DFT results

| formula | space group | functional | remark | result |
|---|---|---|---|---|
| YScSe<sub>3</sub> | #12 | r2SCAN+rVV10 | - | field gradient Vzz (Y) -2.89 ×10²¹ V/m²; field gradient's asymmetry (Y) 0.47 |
| AuSnPSe<sub>3</sub> | #2 | r2SCAN+rVV10 | - | elastic constant (C24) -1.7 GPa; elastic constant (C25) -1.6 GPa; elastic constant (C26) -4.5 GPa; elastic constant (C34) -3.1 GPa; elastic constant (C35) -3.5 GPa; elastic constant (C36) 0.3 GPa |
| KAgCO3 | Pcca | r2SCAN | - | electron effective mass 2.50 m_e |
| SrCaBiI | R-3m | r2SCAN+rVV10 | - | electron density of states mass 2.0 m_e; effective density of conduction states at 300 K 7.2e+19 per cm³; distance to the next conduction band 0.47 eV; hole mass 3.6 m_e; hole density of states mass 5.0 m_e; effective density of valence states at 300 K 2.8e+20 per cm³ |
| Mg4InGa15 | P4/mmm | r2SCAN | - | states at the Fermi level 0.32 per eV per atom |
| ScTiRh<sub>2</sub> | #123 | r2SCAN | - | absorption of a small sphere in water (400 to 700 nm) 14 μm²/μm³; absorption of a small sphere in water (700 to 1350 nm) 6.8 μm²/μm³ |
| Mn<sub>3</sub>Rh<sub>4</sub>Cu | #47 | r2SCAN | - | nearest neighbours (Mn–Rh) 2.58 Å; nearest neighbours (Rh–Cu) 2.59 Å |
| Rb<sub>2</sub>LiTlTe<sub>2</sub> | #72 | r2SCAN+rVV10 | - | mean Bader basin volume (Rb) 31.4 Å³; mean Bader basin volume (Li) 4.4 Å³; mean Bader basin volume (Tl) 31.8 Å³; mean Bader basin volume (Te) 59.1 Å³ |
| Rh<sub>5</sub>SnSi | #123 | r2SCAN | - | field gradient Vzz (Sn) -1.76 ×10²¹ V/m²; field gradient's asymmetry (Sn) 0.00; field gradient Vzz (Si) 1.17 ×10²¹ V/m²; field gradient's asymmetry (Si) 0.00 |
| ordered Ba<sub>0.2</sub>Sr<sub>0.8</sub>Tl | #123 | r2SCAN | - | sizes of spin moments (with spin-orbit coupling, Tl) 0.30 μB |
| RbEuPO<sub>4</sub> | #62 | r2SCAN | - | electron mass (along b) 0.43 m_e; electron mass (along c) 0.48 m_e; electron mass (along a) 0.53 m_e |
| Hf<sub>2</sub>AuP | #166 | r2SCAN | metallic, and in good metals electrons carry most of the heat | bulk over shear modulus 2.27; longitudinal sound speed 4.24 km/s; transverse sound speed 2.23 km/s; mean sound speed 2.50 km/s; Debye temperature 277 K; minimum lattice thermal conductivity 0.67 W/(m K) |